First-principles data

At the HSEsol level, cubic Rb3IrH6 (space group Fm-3m, cubic) (pressure: 3 GPa) shows a calculated band-gap energy of 4.73 eV.

According to LDA, monoclinic LiH4PCO3 (space group P21/c, monoclinic) (uniaxially strained by +2.4% along [010]) has a CBM effective mass of 0.61 m_0.

According to LDA, tetragonal Co4Pt5Cu (space group P4/mmm, tetragonal) (under biaxial strain of +2% in the (001) plane) has a calculated band-gap energy of 0.00 eV.

According to GGA-PBEsol, monoclinic Ir3Sn4 (space group C2/m, monoclinic) (uniaxially strained by -1.2% along [100]) has a DOS within ~0.2 eV of E_F of 0.551 states/eV per atom, a strain energy E_s of 1.260 meV/atom and a uniaxial stress (tension positive) of -1.691 GPa.

At the PET-OMat-S (machine-learned potential) level, InGa2Se4 (space group P-42m) (+1.2% biaxial strain in the (100) plane) shows a V/N of 29.5 Å3/atom.

At the SevenNet-0 (machine-learned potential) level, tetragonal Cd2GePbP4 (space group I-4, tetragonal) (remark: without LO-TO splitting) shows an ω_max(Γ) of 294 cm-1.

At the GGA-PBEsol level, tetragonal Gd2Pt5Si2 (space group P4/mmm, tetragonal) shows a ρ of 14.61 g/cm3, a mean nearest-neighbour distance of 2.587 Å, a cell parameter a of 4.137 Å, a c lattice constant of 8.941 Å and an average Gd-site bond length (first coordination sphere) of 3.059 Å.

At the PET-OMat-S (machine-learned potential) level, monoclinic Mn3CoPtNi5 (space group Pm, monoclinic) shows a softest optical mode frequency at q = 0 (negative if unstable) of 86.18 cm-1.

At the HSE06 level, tetragonal Ti4TaAl5 (space group P4/mmm, tetragonal) (remark: doubtful: it includes the strain energy of another functional's geometry) shows a formation energy per atom of -0.43 eV per atom.

At the GGA-PBEsol level, monoclinic CaSbO3 (space group C2/m, monoclinic) shows a CBM effective mass of 0.45 m_0.

According to LDA, rhombohedral Sr8AuN4 (space group R-3m, rhombohedral) has a formation energy per atom of -0.98 eV per atom.

According to BLYP, rhombohedral PdCuSn6 (space group R-3, rhombohedral) (at the lattice parameters of PdAuSn6) (remark: doubtful) has a DOS within ~0.2 eV of E_F of 0.461 states/eV per atom.

According to GW (G0W0 from r²SCAN), Pb4Se3Te (space group R3m) has a calculated E_g (direct) of 1.797 eV.

According to SevenNet-0 (machine-learned potential), rhombohedral Hf4Cr3C2N5 (space group R3m, rhombohedral) has a formation energy per atom of -1.02 eV per atom.

According to HSE06, tetragonal HgPbSe2 (space group P-4m2, tetragonal) (at the lattice parameters of CdHgSe2) has a calculated E_g (direct) of 1.136 eV.

At the TM level, Mo2CrTaN4 (space group P-3m1) shows a V/N of 9.8 Å3/atom.

At the r²SCAN level, tetragonal Sc4In3N7 (space group I4/mmm, tetragonal) (pressure: 6 GPa) shows a calculated E_g (direct) of 0.959 eV.

According to GGA-PBEsol, tetragonal MnNi5Fe2 (space group I4/mmm, tetragonal) (under biaxial strain of -3% in the (001) plane) has a V/N of 10.5 Å3/atom.

According to r²SCAN, rhombohedral PtNi2In4 (space group R-3m, rhombohedral) (uniaxially strained by +3% along [0001]) has an average strain perpendicular to the loading direction of -1.382 %.

At the LDA level, cubic BaCaHf2O6 (space group Fm-3m, cubic) (remark: doubtful) shows a harmonic average of the effective mass of holes over crystal directions of 1.199 m_0.

At the GGA-PBEsol level, rhombohedral CuGaTi2O6 (space group R3, rhombohedral) shows a formation energy per atom of -2.38 eV per atom.

According to HSE06, triclinic ordered Sn1.5Ge1.5Cl8 (space group P1, triclinic) (uniaxially strained by +4.5% along [100]) has a calculated E_g (direct) of 2.382 eV and a harmonic average of the effective mass of holes over crystal directions of 1.052 m_0.

At the WC level, tetragonal CoRuCuAl2 (space group P4mm, tetragonal) (+3.6% shear deformation between [001] and [100]) shows a DOS within ~0.2 eV of E_F of 0.711 states/eV per atom.

At the r²SCAN level, triclinic Mg2ZnCoF8 (space group P-1, triclinic) shows a magnetic moment per atom of 0.25 μB/atom.

At the LDA level, C2Cl6Zn (space group P21/c) (at 2 GPa) shows a harmonic average of the effective mass of holes over crystal directions of 1.254 m_0.

At the HSE06 level, hexagonal ordered InP0.5As0.5 (space group P-6m2, hexagonal) shows a DOS within ~0.4 eV of E_F of 0.269 states/eV per atom.

At the AM05 level, Rb2NbBr6 (space group Fm-3m) shows a B_0 of 10 GPa.

According to TM, KHfCl3 (space group P63/mmc) has a formation energy per atom of -1.62 eV per atom.

According to MS-B86bl, NbPd2Al (space group P63/mmc) (remark: doubtful: it includes the strain energy of another functional's geometry) has a formation energy per atom of -0.55 eV per atom.

According to r²SCAN, tetragonal BePb3S4 (space group I-42m, tetragonal) has a V/N of 28.8 Å3/atom.

At the SevenNet-0 (machine-learned potential) level, trigonal Be3ZnS2Te2 (space group P3m1, trigonal) shows a VRH shear modulus G of 15.75 GPa, a VRH Young's modulus of 43.30 GPa, a c11 of 69.23 GPa, a c12 of 47.78 GPa, a c13 of 45.42 GPa and a c33 of 113.0 GPa.

According to GGA-PBEsol, monoclinic BeCuGaTe3 (space group Cc, monoclinic) has a calculated band-gap energy of 0.80 eV.